[r2SCAN+rVV10] K2PbUTe4 (P2/m, No. 10): electrons per atom (filled shells, K 3p) = 6.0, band centre from the valence band top (filled shells, K 3p) = -14.05 eV, electrons per atom (filled shells, Pb 6s) = 2.0, band centre from the valence band top (filled shells, Pb 6s) = -7.28 eV, electrons per atom (filled shells, Pb 6p) = 1.8, electrons per atom (filled shells, U 6d) = 2.4
[r2SCAN] BaMg2GeSi (I4mm, No. 107): electrons per atom (filled shells, Ba 5p) = 6.0, band centre from the Fermi level (filled shells, Ba 5p) = -13.98 eV, electrons per atom (filled shells, Ge 4s) = 1.6, band centre from the Fermi level (filled shells, Ge 4s) = -8.69 eV, electrons per atom (filled shells, Ge 4p) = 4.1, band centre from the Fermi level (filled shells, Ge 4p) = -2.44 eV
[r2SCAN+rVV10] Ca2SnBi (P4/mmm, No. 123): electrons per atom (filled shells, Bi 6p) = 4.2, band centre from the Fermi level (filled shells, Bi 6p) = -2.66 eV
[r2SCAN] Sc2TiSnN (P4/mmm, No. 123): electrons per atom (filled shells, Sc 3d) = 1.9, band centre from the Fermi level (filled shells, Sc 3d) = -2.49 eV, electrons per atom (filled shells, Ti 3d) = 2.8, band centre from the Fermi level (filled shells, Ti 3d) = -2.02 eV, electrons per atom (filled shells, Sn 5s) = 1.4, band centre from the Fermi level (filled shells, Sn 5s) = -8.49 eV
[r2SCAN] spinel CuHf2S4: electrons per atom (filled shells, Cu 3d) = 9.7, band centre from the Fermi level (filled shells, Cu 3d) = -2.87 eV, electrons per atom (filled shells, Hf 5d) = 2.8, electrons per atom (filled shells, S 3p) = 4.7, band centre from the Fermi level (filled shells, S 3p) = -4.83 eV
[r2SCAN] La2Pt3InSn4 (P-4m2): electrons per atom (filled shells, In 5s) = 1.0, band centre from the Fermi level (filled shells, In 5s) = -6.68 eV, electrons per atom (filled shells, In 5p) = 2.1, band centre from the Fermi level (filled shells, In 5p) = -4.10 eV, electrons per atom (filled shells, Sn 5s) = 1.3, band centre from the Fermi level (filled shells, Sn 5s) = -8.07 eV
[r2SCAN] Sr2Au4In2Ga (I4/mmm, No. 139): electrons per atom (filled shells, Ga 4s) = 1.2, band centre from the Fermi level (filled shells, Ga 4s) = -7.09 eV, electrons per atom (filled shells, Ga 4p) = 2.7, band centre from the Fermi level (filled shells, Ga 4p) = -3.38 eV
[r2SCAN] LaScSn (I4/mmm, No. 139): electrons per atom (filled shells, Sn 5s) = 1.4, band centre from the Fermi level (filled shells, Sn 5s) = -7.25 eV, electrons per atom (filled shells, Sn 5p) = 3.2, band centre from the Fermi level (filled shells, Sn 5p) = -1.87 eV